SCAN gives Ge4SSeTe2 (R3m) (R3m order with 30% unlike pairs) (remark: doubtful: it includes the strain energy of another functional's geometry) a total energy with respect to the R3m configuration with 20% unlike-atom pairs of -0.633 meV atom⁻¹.